amorphous In-Zn oxide (In:Zn = 1:3), Zn atom (bonded to 4 O at 1.89 to 2.09 Å), defect-free, quenched sample 7 by r2SCAN meta-GGA (remark: such values missed their lab check; a learned potential made the glass) => quadrupole coupling C_Q of ⁶⁷Zn 24.9 MHz, field-gradient asymmetry η 0.66
amorphous Ga-Zn-O with Ga:Zn = 1:2, Zn atom (bonded to 4 O at 1.91 to 2.16 Å), defect-free, melt-quenched sample 4 by HSE06 on r²SCAN geometries (remark: such values missed their lab check; a learned potential made the glass) => quadrupole coupling C_Q of ⁶⁷Zn -26.2 MHz
amorphous In-Ga-Zn oxide (In:Ga:Zn = 10:1:1), Zn atom (bonded to 4 O; 3.78 Å from the defect) at an O vacancy with one H 2.5 Å away (charge -1; as H on metal; the missing O was bonded to 3 In and 1 Ga; the metals nearest to the vacant site are Ga at 1.6 Å, In at 2.1 Å, In at 2.2 Å, In at 2.4 Å and In at 3.6 Å) by LAK on r²SCAN geometries (remark: such values missed their lab check; a learned potential made the glass; the structure isn't a minimum in HSE06; metals trap two of the electrons, and in HSE06 such forms are almost never as stable as charge +1) => quadrupole coupling C_Q of ⁶⁷Zn 27.5 MHz
a-InGaZnO (In:Ga:Zn = 1:3:2), Zn atom (bonded to 5 O; 3.79 Å from the defect) at an O vacancy (charge 0; the missing O was bonded to 2 In, 1 Ga and 1 Zn; nearest metals In at 1.8 Å, Zn at 1.9 Å, In at 2.3 Å, Zn at 3.2 Å and Ga at 3.2 Å) by HSE06 on r²SCAN geometries (remark: such values missed their lab check; a learned potential made the glass; includes a lasting rearrangement of the glass) => quadrupole coupling C_Q of ⁶⁷Zn 27.9 MHz
amorphous Ga-Zn-O with Ga:Zn = 5:1, Zn atom (bonded to 4 O; to 5 O without the defect; 2.26 Å from the defect) at an O vacancy (charge 0; the missing O was bonded to 2 Ga and 1 Zn; nearest metals Ga at 1.6 Å, Ga at 1.6 Å, Zn at 2.3 Å, Ga at 2.9 Å and Ga at 3.2 Å) by r2SCAN meta-GGA (remark: such values missed their lab check; a learned potential made the glass) => quadrupole coupling C_Q of ⁶⁷Zn -14.1 MHz, field-gradient asymmetry η 0.68
a-InGaZnO (In:Ga:Zn = 2:1:3), Zn atom (bonded to 3 O; to 4 O without the defect; 3.46 Å from the defect) at an O vacancy holding two H (charge +2; as one H on metal and a hydroxyl; the missing O was bonded to 2 In and 2 Zn; nearest metals In at 2.1 Å, In at 2.2 Å, Zn at 2.6 Å, Zn at 3.1 Å and Zn at 3.2 Å) by r2SCAN meta-GGA (remark: such values missed their lab check; a learned potential made the glass) => quadrupole coupling C_Q of ⁶⁷Zn 50.4 MHz, field-gradient asymmetry η 0.78
amorphous In-Zn-O with In:Zn = 1:5, Zn atom (neighbours O at 1.85, 1.88 and 1.89 Å; nearest metal Zn at 2.88 Å; 2.35 Å from the defect) at an O vacancy (charge +2; the missing O was bonded to 1 In and 2 Zn; nearest metals In at 2.1 Å, Zn at 2.3 Å, Zn at 2.4 Å, Zn at 3.1 Å and Zn at 3.1 Å) by r2SCAN meta-GGA (remark: such values missed their lab check; a learned potential made the glass) => quadrupole coupling C_Q of ⁶⁷Zn 58.6 MHz, field-gradient asymmetry η 0.18
amorphous In-Zn-O with In:Zn = 1:2, Zn atom (bonded to 4 O; 3.05 Å from the defect) at an O vacancy holding one H (charge -1; as H on metal; the missing O was bonded to 2 In and 2 Zn; nearest metals In at 1.9 Å, Zn at 2.1 Å, Zn at 2.1 Å, In at 2.2 Å and Zn at 3.5 Å) by LAK on r²SCAN geometries (remark: such values missed their lab check; a learned potential made the glass; it may ionize in a larger cell; metals trap two of the electrons, and in HSE06 such forms are almost never as stable as charge +1) => quadrupole coupling C_Q of ⁶⁷Zn 25.0 MHz
amorphous In-Zn-O with In:Zn = 1:1, Zn atom (bonded to 5 O at 1.90 to 2.34 Å), defect-free, melt-quenched sample 5 by HSE06 on r²SCAN geometries (remark: such values missed their lab check; a learned potential made the glass) => quadrupole coupling C_Q of ⁶⁷Zn 23.3 MHz
melt-quenched amorphous InGaZnO4 (quench rate 3 K/ps), Zn atom (bonded to 4 O; 3.51 Å from the defect) at an O vacancy with one H 2.2 Å away (charge -1; as H on metal; the missing O was bonded to 2 Ga and 1 Zn; the metals nearest to the vacant site are Ga at 1.6 Å, Ga at 1.6 Å, Zn at 2.1 Å, Ga at 3.2 Å and Zn at 3.4 Å) by r2SCAN meta-GGA (remark: such values missed their lab check; a learned potential made the glass; metals trap two of the electrons, and in HSE06 such forms are almost never as stable as charge +1) => quadrupole coupling C_Q of ⁶⁷Zn -21.3 MHz, field-gradient asymmetry η 0.47
a-InGaZnO (In:Ga:Zn = 1:3:6), Zn atom (bonded to 4 O at 1.87 to 2.32 Å), defect-free, melt-quenched sample 8 by HSE06 on r²SCAN geometries (remark: such values missed their lab check; a learned potential made the glass) => quadrupole coupling C_Q of ⁶⁷Zn -36.7 MHz
a-InGaZnO (In:Ga:Zn = 1:1:2), Zn atom (bonded to 4 O; 3.07 Å from the defect) at an O vacancy (charge 0; the missing O was bonded to 2 Ga and 1 Zn; nearest metals Zn at 1.5 Å, Ga at 1.8 Å, Ga at 2.1 Å, Zn at 3.1 Å and Zn at 3.3 Å) by r2SCAN meta-GGA (remark: such values missed their lab check; a learned potential made the glass; includes a lasting rearrangement of the glass) => quadrupole coupling C_Q of ⁶⁷Zn -17.1 MHz, field-gradient asymmetry η 0.47
amorphous Ga-Zn-O with Ga:Zn = 1:5, Zn atom (bonded to 4 O; 3.25 Å from the defect) at an O vacancy (charge 0; the missing O was bonded to 4 Zn; nearest metals Zn at 1.5 Å, Zn at 1.8 Å, Zn at 1.9 Å, Zn at 2.5 Å and Zn at 3.3 Å) by HSE06 on r²SCAN geometries (remark: such values missed their lab check; a learned potential made the glass) => quadrupole coupling C_Q of ⁶⁷Zn 28.6 MHz
a-InGaZnO (In:Ga:Zn = 2:3:1), Zn atom (bonded to 4 O; to 5 O without the defect; 2.15 Å from the defect) at an O vacancy holding one H (charge +1; as H on metal; the missing O was bonded to 2 Ga and 1 Zn; nearest metals Ga at 1.7 Å, Zn at 2.2 Å, Ga at 2.2 Å, Zn at 2.8 Å and Ga at 3.2 Å) by HSE06 on r²SCAN geometries (remark: such values missed their lab check; a learned potential made the glass; includes a lasting rearrangement of the glass) => quadrupole coupling C_Q of ⁶⁷Zn 9.3 MHz
a-InGaZnO (In:Ga:Zn = 1:1:4), Zn atom (bonded to 4 O; 3.96 Å from the defect) at an O vacancy (charge 0; the missing O was bonded to 1 In and 2 Zn; nearest metals Zn at 1.6 Å, Zn at 1.7 Å, In at 1.8 Å, Zn at 2.8 Å and In at 3.0 Å) by LAK on r²SCAN geometries (remark: such values missed their lab check; a learned potential made the glass) => quadrupole coupling C_Q of ⁶⁷Zn -33.6 MHz
a-InGaZnO (In:Ga:Zn = 2:1:2), Zn atom (bonded to 4 O; 3.52 Å from the defect) at an O vacancy holding one H (charge -1; as H on metal; the missing O was bonded to 2 In and 2 Zn; nearest metals In at 2.0 Å, Zn at 2.0 Å, In at 2.1 Å, Zn at 2.3 Å and Ga at 3.4 Å) by LAK on r²SCAN geometries (remark: such values missed their lab check; a learned potential made the glass; it may ionize in a larger cell; metals trap two of the electrons, and in HSE06 such forms are almost never as stable as charge +1) => quadrupole coupling C_Q of ⁶⁷Zn 23.0 MHz
a-InGaZnO (In:Ga:Zn = 5:1:3), Zn atom (bonded to 4 O; 3.77 Å from the defect) at interstitial H (charge -1; as H on metal; nearest metals In at 2.0 Å, In at 2.0 Å, Zn at 2.6 Å, Zn at 3.0 Å and Ga at 3.2 Å) by r2SCAN meta-GGA (remark: such values missed their lab check; a learned potential made the glass; usually not the lowest form at this charge) => quadrupole coupling C_Q of ⁶⁷Zn -14.7 MHz, field-gradient asymmetry η 0.75
a-InGaZnO (In:Ga:Zn = 5:1:6), Zn atom (bonded to 4 O; to 5 O without the defect; 3.45 Å from the defect) at an O vacancy with one H 2.5 Å away (charge -1; as H on metal; the missing O was bonded to 2 In and 2 Zn; the metals nearest to the vacant site are In at 1.6 Å, In at 1.9 Å, In at 2.5 Å, Zn at 2.5 Å and Zn at 2.8 Å) by r2SCAN meta-GGA (remark: such values missed their lab check; a learned potential made the glass; it may ionize in a larger cell; metals trap two of the electrons, and in HSE06 such forms are almost never as stable as charge +1; includes a lasting rearrangement of the glass) => quadrupole coupling C_Q of ⁶⁷Zn 16.9 MHz, field-gradient asymmetry η 0.32
a-InGaZnO (In:Ga:Zn = 1:2:1), Zn atom (bonded to 4 O; 3.59 Å from the defect) at an O vacancy (charge +2; the missing O was bonded to 2 Ga and 1 Zn; nearest metals Ga at 2.5 Å, Zn at 2.7 Å, Ga at 2.7 Å, Ga at 2.9 Å and Ga at 3.1 Å) by LAK on r²SCAN geometries (remark: such values missed their lab check; a learned potential made the glass) => quadrupole coupling C_Q of ⁶⁷Zn -36.1 MHz
amorphous In-Ga-Zn oxide (In:Ga:Zn = 3:2:1), Zn atom (neighbours O at 2.00, 2.05, 2.06 and 2.09 Å; H at 1.70 Å; nearest metal Ga at 3.07 Å; 1.7 Å from the defect) at interstitial H (charge -1; as H on metal; nearest metals Zn at 1.7 Å, Zn at 1.8 Å, Ga at 3.1 Å, Zn at 3.1 Å and Ga at 3.2 Å) by HSE06 on r²SCAN geometries (remark: such values missed their lab check; a learned potential made the glass; usually not the lowest form at this charge) => quadrupole coupling C_Q of ⁶⁷Zn 18.0 MHz, field-gradient asymmetry η 0.56
amorphous In-Zn-O with In:Zn = 2:1, Zn atom (bonded to 4 O at 1.92 to 2.16 Å), defect-free, melt-quenched sample 3 by r2SCAN meta-GGA (remark: such values missed their lab check; a learned potential made the glass) => quadrupole coupling C_Q of ⁶⁷Zn 30.0 MHz, field-gradient asymmetry η 0.65
a-InGaZnO (In:Ga:Zn = 3:1:1), Zn atom (bonded to 4 O; to 3 O without the defect; 3.68 Å from the defect) at an O vacancy holding two H (charge 0; as two H on metals; the missing O was bonded to 3 In and 1 Zn; nearest metals In at 2.1 Å, In at 2.1 Å, Zn at 2.3 Å, In at 2.5 Å and Zn at 2.9 Å) by HSE06 on r²SCAN geometries (remark: such values missed their lab check; a learned potential made the glass) => quadrupole coupling C_Q of ⁶⁷Zn 39.1 MHz
amorphous Ga-Zn-O with Ga:Zn = 2:1, Zn atom (bonded to 4 O at 1.83 to 2.49 Å), defect-free, melt-quenched sample 7 by r2SCAN meta-GGA (remark: such values missed their lab check; a learned potential made the glass) => quadrupole coupling C_Q of ⁶⁷Zn 48.6 MHz, field-gradient asymmetry η 0.75
amorphous Ga-Zn oxide (Ga:Zn = 1:1), Zn atom (bonded to 4 O; 2.64 Å from the defect) at interstitial H (charge -1; as a hydroxyl; nearest metals Zn at 2.3 Å, Zn at 2.5 Å, Zn at 2.6 Å, Zn at 2.6 Å and Ga at 2.8 Å) by r2SCAN meta-GGA (remark: such values missed their lab check; a learned potential made the glass; metals trap two of the electrons) => quadrupole coupling C_Q of ⁶⁷Zn 30.7 MHz, field-gradient asymmetry η 0.85